- ZrO2:La (Pca2₁, 6.25% cation-site substitution, 1.56% of O sites vacant for charge balance), (001) film at -2% biaxial strain, one quasi-random Zr30La2O63 cell, uniform polarization reversal through the tetragonal structure: HSE06 on r2SCAN+rVV10 geometries (remark: not checked against measurements; the tetragonal structure is distorted; the reversed state isn't stable) activation energy to reach the tetragonal phase 29.9 meV per formula unit
- HfO2:Eu (Pca2₁, 18.8% cation-site substitution, 4.69% of O sites vacant for charge balance), stress-free, one quasi-random Hf26Eu6O61 cell, uniform polarization reversal through the tetragonal structure: r2SCAN+rVV10 (remark: not checked against measurements; the polar phase is strongly distorted; a more distorted form of the stress-free polar phase is lower; the tetragonal structure is distorted; the reversed state isn't stable) activation energy to reach the tetragonal phase 5.6 meV per formula unit
- polar orthorhombic (Pca21) ZrO2 with La on 6.25% of the cation sites, Sc on 6.25% of the cation sites and compensating vacancies on 3.12% of the O sites, stress-free, one quasi-random Zr28La2Sc2O62 cell, uniform polarization reversal through the tetragonal structure: HSE06 on r2SCAN+rVV10 geometries (remark: not checked against measurements; a more distorted form of the stress-free polar phase is lower; the tetragonal structure is distorted; the reversed state isn't stable) activation energy to reach the tetragonal phase 24.4 meV per formula unit
- polar orthorhombic (Pca21) ZrO2 with Al on 6.25% of the cation sites and Cl on 3.12% of the anion sites, stress-free, one quasi-random Zr30Al2O62Cl2 cell, uniform polarization reversal through the tetragonal structure: HSE06 on r2SCAN+rVV10 geometries (remark: not checked against measurements; the reversed state isn't stable) activation energy to reach the tetragonal phase 25.3 meV per formula unit